First-principles data

r2SCAN meta-GGA gives a Zn atom (bonded to 4 O; 3.88 Å from the defect) at an O vacancy holding one H (charge -1; as H on metal; the missing O was bonded to 1 Ga and 3 Zn; nearest metals Zn at 1.8 Å, Zn at 1.9 Å, Ga at 2.3 Å, Zn at 2.4 Å and Zn at 3.3 Å) in amorphous Ga-Zn mixed oxide with a molar Ga-to-Zn ratio of 1:2 (remark: such values missed their lab check; a learned potential made the glass; metals trap two of the electrons, and in HSE06 such forms are almost never as stable as charge +1; includes a lasting rearrangement of the glass) a nuclear quadrupole coupling constant C_Q of ⁶⁷Zn of 9.5 MHz and an asymmetry parameter of the nuclear quadrupole interaction of 0.67.
HSE06 on r2SCAN geometries gives a Zn atom (bonded to 4 O; 3.99 Å from the defect) at an O vacancy (charge +2; the missing O was bonded to 1 In and 2 Ga; nearest metals Ga at 2.1 Å, Ga at 2.2 Å, In at 2.8 Å, In at 3.4 Å and In at 3.5 Å) in a-In–Ga–Zn–O with cation ratio In:Ga:Zn = 3:1:1 (remark: such values missed their lab check; a learned potential made the glass) a nuclear quadrupole coupling constant C_Q of ⁶⁷Zn of -11.5 MHz.
LAK on r2SCAN geometries gives a Zn atom (bonded to 4 O; 3.91 Å from the defect) at an O vacancy holding one H (charge +1; as H on metal; the missing O was bonded to 4 Zn; nearest metals Zn at 1.8 Å, Zn at 1.9 Å, Zn at 2.6 Å, Zn at 2.7 Å and Zn at 3.1 Å) in amorphous Ga-Zn mixed oxide with a molar Ga-to-Zn ratio of 1:5 (remark: such values missed their lab check; a learned potential made the glass) a nuclear quadrupole coupling constant C_Q of ⁶⁷Zn of -46.7 MHz.
r2SCAN with semicore states gives a Zn atom (bonded to 4 O at 1.95 to 2.01 Å) in amorphous In-Zn mixed oxide with a molar In-to-Zn ratio of 1:2 (pristine structure from quench run 5) (remark: such values missed their lab check; a learned potential made the glass) a nuclear quadrupole coupling constant C_Q of ⁶⁷Zn of 7.8 MHz.